Simulation summary

Q: What does DFT (PBEsol) give for substitutional As on Si sites at the WSi₂(110)/TaN(0001) interface (tetragonal WSi₂, Ta-terminated WC-type TaN) (one solute per 0.71 nm² of interface, lattice-matched at 4:9 surface cells with a 0.2° twist, mismatch strain of 3.1% and 2.3% taken up by TaN) (remark: the same calculation in r2SCAN missed its lab check; an idealized interface, with no sites tried inside the TaN; the conductor would break within itself first)?
A: The Δ(2γ_int) per solute atom in the Rice-Wang model, solute on the TaN fracture surface (negative = embrittling) is -1.79 eV.

Task: estimate the DFT (r2SCAN) result for wz-Ga₀.₇₅Sc₀.₂₅N with a cation-site Y concentration of 16.7% (zero pressure, single Ga₂₈Sc₁₂Y₈N₄₈ SQS realization, uniform (no nucleation or domain walls) switching through the layered hexagonal structure) (remark: not checked against measurements).
Answer: ferroelectric switching barrier 174.2 meV per formula unit and energy offset of the reversed-polarization state from the starting state, without dopant migration -3.5 meV per formula unit

Task: estimate the optB88-vdW//r2SCAN+rVV10 result for (cyclopentadienyl)tris(dimethylamido)hafnium adsorbed on a full inhibitor layer of methanesulfonic acid (bound by MeSO3H + NH2* → CH3SO3* + NH3; 3.4 per nm²), less one molecule per cell, on amorphous Si₃N₄, surface groups: 4.3 NH₂/nm² + 4.3 NH/nm² (supercell area of 1.16 nm²) (remark: not checked against measurements; one patch of a glass that a learned potential made; the slab has a lower form).
Answer: molecular adsorption energy (negative if bound) -1.24 eV

Q: What does a collision-limit estimate on PBE0-D3(BJ) with Lindemann falloff give for the gas-phase reaction Si(CH3)3(N(CH3)2) → Si(CH3)3(N(CH2)(CH3)) + H (remark: not checked against measurements)?
A: The upper-limit log10 k (k in s⁻¹) at 300 °C with 100 Pa of N₂ as bath gas is -15.7.

Q: What does r2SCAN+rVV10 give for a free-standing (001) film of 6 cation layers cut from tetragonal (P42/nmc) Hf0.5Zr0.5O2 (indexed on a 3.6 × 3.6 × 5.2 Å cell, Hf and Zr in alternate planes, with 1 × (O added as a peroxide) on each face per 26 Å² cell) (remark: not checked against measurements)?
A: The surface stress component parallel to the 5.06 Å lattice vector (positive = tensile) is 2.28 N/m, the surface stress σs perpendicular to the 5.06 Å cell vector (negative if compressive) is 2.39 N/m and the absolute in-plane shear surface stress parallel to the 5.06 Å cell edge is 5.81 N/m.

Q: What does DFT (r2SCAN) give for tetragonal (P42/nmc) HfO2 with Ca on 3.12% of the cation sites and compensating vacancies on 1.56% of the O sites (clamped to the polar phase's (111) plane at 0% biaxial strain, in its own lowest orientation, one quasi-random Hf31CaO63 cell) (remark: not checked against measurements; the tetragonal cell is distorted, and is tetragonal only on average)?
A: The one third of the trace of the optical dielectric tensor is 4.66.

Task: estimate the r2SCAN+rVV10 result for the reaction Si-N + NH3 → Si-NH2 + H-N of one molecule with one Si-N bond in amorphous Si₅₂N₅₆H₁₆ (a model of Si-rich SiN:H at 13 at.% H concentration) (at one 1.83 Å bond picked for a low product, with the attacked Si bonded to 3 N and 1 Si, and the leaving N to 3 Si at angles of 114° and 125° to the bond) (remark: not checked against measurements; the glass is a bond-switching model).
Answer: pre-reactive complex energy relative to the separated reactants (free molecule and empty glass) -0.59 eV

Q: What does DFT (r2SCAN) give for a Zn atom (bonded to 4 O; to 3 O without the defect; 2.66 Å from the defect) at interstitial H (charge +1; as a hydroxyl; nearest metals Zn at 2.7 Å, Zn at 2.7 Å, Zn at 2.7 Å, Zn at 3.5 Å and In at 3.8 Å) in low-density amorphous InGaZnO₄ (5.24 g/cm³) (remark: such values missed their lab check; a learned potential made the glass)?
A: The ⁶⁷Zn C_Q is -43.2 MHz and the asymmetry ηQ of the quadrupole coupling tensor is 0.84.

Q: What does r2SCAN+rVV10//rev-vdW-DF2 give for the surface reaction CH₃CH_ads → CH₃_ads + CH_ads at the Al/Ni-terminated (110) surface of NiAl (remark: the same calculation in rev-vdW-DF2 missed its lab check)?
A: The activation energy from the adsorbed reactant is 1.09 eV.

Task: estimate the HSE06 ΔSCF on r2SCAN geometries result for an O atom (neighbours Ga at 1.80 Å (which has 4 O), Ga at 1.90 Å (6 O), Zn at 1.99 Å (4 O)) in gallium zinc oxide (amorphous, 2 Ga per 1 Zn) (non-defective cell, melt-quench realization 2) (remark: not checked against measurements; a learned potential made the glass).
Answer: EB(O 1s) − ⟨EB(O 1s, defect-free film)⟩ -0.56 eV

Q: What does ωB97M-V on a saddle from the learned potential OrbMol-v2 give for the gas-phase reaction MoO2Br2 + SiH(OSiH3)3 → Mo(OSi(OSiH3)3)(OH)Br2 (second reactant: a molecular model of a hydride; surface modeled: silica) (remark: not checked against measurements; DFT didn't confirm this saddle)?
A: The transition-state electronic energy relative to the separated reactants (triplet path) is 211.2 kJ/mol.

Task: estimate the hybrid DFT (HSE06) result for an O vacancy near the interface of amorphous ZrO2 on amorphous Al2O3 (4.2 Å into the amorphous ZrO2 from interface 1, at a site bonded to 3 Zr) (remark: one site in one model).
Answer: total spin magnetisation in charge state 0 0.00 μB and shortest Zr-Zr distance across the vacancy in charge state 0 3.20 Å

Task: estimate the DFT (r2SCAN) result for an O atom (bonded to 4 In; 3.13 Å from the defect) at an O vacancy holding two H (charge +2; as one H on metal and a hydroxyl; the missing O was bonded to 4 In; nearest metals In at 2.1 Å, In at 2.2 Å, In at 2.3 Å, In at 2.6 Å and In at 3.6 Å) in indium gallium oxide (amorphous, 2 In per 1 Ga) (remark: not checked against measurements; a learned potential made the glass; without the cell's charged background, about 0.2 eV higher per unit of positive charge; with the core hole its sign may differ).
Answer: O 1s binding energy shift without final-state effects, relative to the O average in the defect-free film 0.62 eV and defect-induced initial-state shift in the O 1s binding energy of the same atom 0.11 eV

Q: What does B2GP-PLYP-D3(BJ)//ωB97X-D3(BJ) give for the gas-phase dissociation YCl3(NCMe) → YCl2(NCMe) + Cl (NCMe: acetonitrile) (remark: not checked against measurements)?
A: The D_0 is 5.27 eV.

Q: What does PBE0-D3(BJ)//ωB97X-D3(BJ) give for the gas-phase reaction Si(OCH3)3(CH2CH2CH3) + cyclo[OSiH2OSiH2OSiH2] → Si(OCH3)2(CH2CH2CH3)(OSiH2OSiH2OSiH2OCH3) (second reactant: a molecular model of a siloxane ring of three Si; surface modeled: silica) (remark: not checked against measurements; a lower saddle may exist)?
A: The H(TS) − ΣH(isolated starting reactants) at 298 K for step 2 of 2 on the singlet path is 30.7 kJ mol⁻¹.

Task: estimate the r2SCAN ΔSCF on r2SCAN+rVV10 geometries result for an F atom (bonded to Ti of the surface; accepting an H bond from O) of reacted ClF3 (split into Cl (on Ti), 2 × F (on Ti) and HF (with H from the slab, with no bond to the surface)) on TiN(111), with a full layer of O in the places of the next N, and H on one O in three (coverage 1.08 per nm²) (remark: its lab check passed, but had no case like this; an idealized termination; other products may be lower).
Answer: F 1s binding energy (referenced to the Fermi level, calibrated to one measured line) 684.52 eV

Q: What does rev-vdW-DF2 give for Mo(CH₂CHCH₂)(CH₂CHCH)* → Mo(CH₂CHCH₂)* + CH₂CHCH* on Mo(110) (remark: the barrier may be too low, as DFT didn't follow the whole path)?
A: The Mo-C bond length in the transition state (breaking bond) is 3.18 Å, the absolute value of the transition-state imaginary frequency, frozen slab is 145 cm-1, the q_ads(TS), net Bader charge is -1.81 e and the ΔE_ZPE‡ for the forward reaction is -0.05 eV.

Q: What does HSE06 on r2SCAN geometries give for a Zn atom (bonded to 3 O; 3.17 Å from the defect) at an O vacancy holding one H (charge +1; as H on metal; the missing O was bonded to 2 Ga and 1 Zn; nearest metals Ga at 1.8 Å, Zn at 2.3 Å, Ga at 2.3 Å, Zn at 3.1 Å and Ga at 3.1 Å) in amorphous In-Ga-Zn oxide (In:Ga:Zn = 1:3:6) (remark: such values missed their lab check; a learned potential made the glass)?
A: The ⁶⁷Zn C_Q is 54.9 MHz.

Task: estimate the PBEsol on r2SCAN geometries result for amorphous Pd₇₈Cu₆Si₁₆ with one added Bi atom (largest-void insertion with ionic relaxation, mean of the per-site values) (remark: not checked against measurements; a learned potential made the glass).
Answer: incorporation energy with respect to bulk Bi -0.13 eV and E_sol(TS) of the lowest-barrier hop, ref. bulk Bi 1.04 eV

Task: estimate the HSE06 on r2SCAN geometries result for an In atom (bonded to 5 O; 3.28 Å from the defect) at interstitial H (charge -1; as H on metal; nearest metals Zn at 1.6 Å, Zn at 1.7 Å, Ga at 3.1 Å, In at 3.3 Å and In at 3.3 Å) in amorphous In-Ga-Zn oxide (In:Ga:Zn = 3:1:2) (remark: such values missed their lab check, which had only other elements; a learned potential made the glass; usually not the lowest form at this charge).
Answer: C_Q (e²qQ/h) of ¹¹⁵In -439 MHz

Q: What does transition-state theory on optB88-vdW//r2SCAN+rVV10 give for the reaction O-H* + SiMe3(OMe) → O-SiMe3* + MeOH (SiMe3(OMe) = methoxytrimethylsilane) on methylated amorphous SiO2 (a model of SiOCH), with 2.8 Si-CH3 and 1.4 OH per nm² (1.45 nm² cell, gas at 10 Pa) (remark: r2SCAN+rVV10 missed its lab check on sticking probabilities; one patch of a glass that a learned potential made; the slab may have a lower form)?
A: The Arrhenius activation energy of the reaction from the adsorbed state at 250 °C is 1.40 eV, the decadic logarithm of the rate coefficient in s⁻¹ for reaction out of the adsorbed state at 250 °C is -1.7, the log10 of the rate constant of the reverse reaction in s⁻¹ at 250 °C is -2.0 and the lg of the reactive collision probability at the surface at 250 °C is -10.5.

Q: What does r2SCAN on r2SCAN+rVV10 geometries give for a surface Ru atom (bonded to H, 6 Al and 4 Ru; level with the adsorbate-free surface's top heavy atom; one of 3 alike) beside reacted SiH3(NEt2) (split into C4H11NSi (on Al and Ru) and 2 × H (on Ru)) on clean RuAl(110) (at a coverage of 1.00/nm²) (remark: other products may be lower)?
A: The ground-state QTAIM charge of Ru is -1.67 e, the final-state Bader charge of Ru, including the core-hole charge is -1.52 e and the spread of the Ru 3d5/2 initial-state shifts across like atoms (highest minus lowest) is 0.10 eV.

Q: What does DFT (r2SCAN) give for an O atom (bonded to 1 In and 2 Ga; 2.92 Å from the defect) at an O vacancy holding one H (charge +1; as H on metal; the missing O was bonded to 1 In, 1 Ga and 1 Zn; nearest metals Ga at 1.8 Å, Zn at 1.9 Å, In at 2.2 Å, In at 3.5 Å and Ga at 3.5 Å) in amorphous In-Ga-Zn-O (In:Ga:Zn = 2:1:2) (remark: not checked against measurements; a learned potential made the glass; without the cell's charged background, about 0.2 eV higher per unit of positive charge; with the core hole its sign may differ)?
A: The O 1s binding energy shift without final-state effects, relative to the O average in the defect-free film is 0.27 eV and the defect-induced initial-state shift in the O 1s binding energy of the same atom is 0.12 eV.

Q: What does harmonic transition-state theory on r2SCAN+rVV10//rev-vdW-DF2 give for the elementary step CH₃C(CH₂)O* + O* → CH₃C(CH)O* + OH* on Ru(0001) (remark: the same calculation in rev-vdW-DF2 missed its lab check on barriers)?
A: The log10(kf/s⁻¹) at 200 °C, per site at unit coverages is 0.1, the log10(kf/s⁻¹) at 300 °C, per site at unit coverages is 2.6, the log10(kf/s⁻¹) at 400 °C, per site at unit coverages is 4.3 and the base-10 logarithm of the per-site reverse rate constant in s⁻¹ at 300 °C and unit coverages is 5.4.

Task: estimate the ωB97X-D3(BJ) result for gaseous IrCl3(OH) (name: trichloro(hydroxo)iridium).
Answer: ZPE correction 0.487 eV, lowest harmonic wavenumber ν̃_min 48 cm-1 and highest harmonic frequency 3815 cm-1

Task: estimate the r2SCAN on PBEsol geometries result for randomly placed Ni atoms on Al sites in Ni2Al3 [P-3m1] (3.0 per 100 lattice sites, or 5% of the Al sites).
Answer: approx. Al share of PDOS(EF) 12 % and approx. Ni share of PDOS(EF) 88 %

Q: What does harmonic transition-state theory on RPBE//rev-vdW-DF2 give for the reaction WF6* + BH2* → WF5* + BH2F* on W(110) (remark: an adsorbed state has a lower form, perhaps behind a barrier; the path may rise further; only an estimate, as no saddle converged; further bonds break past the saddle)?
A: The log10(kf/s⁻¹) at 200 °C, per site at unit coverages is 6.1, the log10(kf/s⁻¹) at 300 °C, per site at unit coverages is 7.1 and the log10(kf/s⁻¹) at 400 °C, per site at unit coverages is 7.8.

Task: estimate the rev-vdW-DF2 result for Re substituting for Mo in an isolated 2H-MoS₂ monolayer biaxially compressed by 2%.
Answer: q at EF = E_VBM + Eg/2 1 e

Q: What does CCSD(T)//ωB97X-D3(BJ) give for gaseous RuF3 (name: ruthenium trifluoride) (remark: not checked against measurements)?
A: The ionisation energy (vertical) is 10.90 eV, the electron affinity at the fixed neutral geometry is 2.55 eV, the adiabatic electron affinity is 3.11 eV and the vertical detachment energy of the anion is 3.89 eV.

Q: What does rev-vdW-DF2 on r2SCAN+rVV10 geometries give for lone gold adatom on suspended monolayer 1H-MoS₂ with one oxygen dopant replacing an S atom of the upper face (remark: the same calculation in r2SCAN+rVV10 missed its lab check)?
A: The adsorption energy at the most stable site, relative to the isolated atom (positive = bound) is 0.90 eV, the energy at the penetration transition state, referenced to the free atom is 4.98 eV, the energy of the lowest-energy site referenced to the adatom on the pristine sheet is 0.00 eV and the transition-state energy for passing through the sheet, relative to an adatom on the pristine sheet is 5.88 eV.

Q: What does hybrid DFT (HSE06) give for a Si dangling bond (backed by three Si, a centre of the Pb family) near the interface of SiO₂ on a Si(111) substrate (1.1 Å from interface 1 on the Si side) (remark: one site in one model; this method failed its lab check)?
A: The energy of the +1/0 charge transition level above the valence-band maximum of silicon is 0.15 eV, the trap level depth Ec − Et for the +1/0 transition, relative to Ec of silicon is 0.97 eV, the (+1/0) charge transition level above the VBM of amorphous SiO₂ is 3.65 eV, the depth of the (+1/0) defect level below the conduction band edge of amorphous SiO₂ is 3.82 eV, the energy of the 0/-1 charge transition level above the valence-band maximum of silicon is 1.07 eV and the trap level depth Ec − Et for the 0/-1 transition, relative to Ec of silicon is 0.06 eV.

Q: What does HSE06 on r2SCAN+rVV10 geometries give for 1L-Ga₂S₃ (α-In₂Se₃ type) (at -1% biaxial strain, in a form with sixfold metals and the middle anion centred (AbCaB), on the polar form's lattice) (remark: not checked against measurements)?
A: The relative energy (polar phase set to zero) is 438.61 meV per 5-atom cell.